Computed values

crystal  symmetry  theory  result
Sr2ZnGa3Ge4  P-4m2  r2SCAN meta-GGA  unscreened plasma energy of free electrons 5.59 eV; least unscreened plasma energy over polarisations 1.18 eV; lowest plasmon 13.55 eV; sunlight absorbed by an opaque piece 39 %; daylight through a 10 nm film 19 %; width of hyperbolic range 0.43 eV
LaIrSi3  I4mm  r2SCAN meta-GGA  unscreened plasma energy of free electrons 4.07 eV; lowest plasmon 16.12 eV; plasmonic quality −ε1/ε2 at 633 nm 0.07; sunlight absorbed by an opaque piece 45 %; daylight through a 10 nm film 25 %; width of hyperbolic range 0.00 eV
Sc4BSe3  Cmmm  r2SCAN meta-GGA  unscreened plasma energy of free electrons 3.32 eV; least unscreened plasma energy over polarisations 2.97 eV; lowest plasmon 18.14 eV; sunlight absorbed by an opaque piece 63 %; daylight through a 10 nm film 50 %; width of hyperbolic range 0.01 eV
BaAg2BiS4  I-42m  r2SCAN+rVV10  unscreened plasma energy of free electrons 2.53 eV; least unscreened plasma energy over polarisations 0.64 eV; lowest plasmon 1.25 eV; width of clear window above plasmon 0.00 eV; sunlight absorbed by an opaque piece 69 %; daylight through a 10 nm film 51 %
Sc6AlAs2  P-62m  r2SCAN meta-GGA  unscreened plasma energy of free electrons 1.75 eV; least unscreened plasma energy over polarisations 1.51 eV; lowest plasmon 15.22 eV; sunlight absorbed by an opaque piece 54 %; daylight through a 10 nm film 35 %; width of hyperbolic range 0.00 eV
Ca3Ag8Zn3  Immm  r2SCAN meta-GGA  unscreened plasma energy of free electrons 4.98 eV; least unscreened plasma energy over polarisations 4.62 eV; lowest plasmon 8.33 eV; plasmonic quality −ε1/ε2 at 633 nm 1.9; sunlight absorbed by an opaque piece 19 %; daylight through a 10 nm film 38 %
CoIr2Zn  R3m  r2SCAN meta-GGA  unscreened plasma energy of free electrons 6.11 eV; least unscreened plasma energy over polarisations 4.58 eV; lowest plasmon 22.67 eV; plasmonic quality −ε1/ε2 at 633 nm 0.32; sunlight absorbed by an opaque piece 31 %; daylight through a 10 nm film 15 %
Mg5In2Si2  Cmce  r2SCAN meta-GGA  unscreened plasma energy of free electrons 4.40 eV; least unscreened plasma energy over polarisations 2.83 eV; lowest plasmon 12.77 eV; plasmonic quality −ε1/ε2 at 633 nm 0.41; sunlight absorbed by an opaque piece 31 %; daylight through a 10 nm film 16 %
TaNb3Mo8  Immm  r2SCAN meta-GGA  unscreened plasma energy of free electrons 6.96 eV; least unscreened plasma energy over polarisations 6.57 eV; lowest plasmon 11.02 eV; plasmonic quality −ε1/ε2 at 633 nm 0.02; sunlight absorbed by an opaque piece 34 %; daylight through a 10 nm film 16 %
LaNiCu11  C2/m  r2SCAN meta-GGA  unscreened plasma energy of free electrons 4.19 eV; least unscreened plasma energy over polarisations 3.40 eV; lowest plasmon 8.54 eV; plasmonic quality −ε1/ε2 at 633 nm 0.58; sunlight absorbed by an opaque piece 32 %; daylight through a 10 nm film 26 %
BaIr2AsP  I4mm  r2SCAN meta-GGA  unscreened plasma energy of free electrons 4.17 eV; lowest plasmon 14.43 eV; sunlight absorbed by an opaque piece 56 %; daylight through a 10 nm film 39 %; width of hyperbolic range 0.00 eV; mean interband ε2 from 800 to 2500 nm 9.0
Cu15AuAl4  P4/mmm  r2SCAN meta-GGA  unscreened plasma energy of free electrons 7.71 eV; least unscreened plasma energy over polarisations 7.35 eV; lowest plasmon 12.49 eV; plasmonic quality −ε1/ε2 at 633 nm 3.0; sunlight absorbed by an opaque piece 21 %; daylight through a 10 nm film 49 %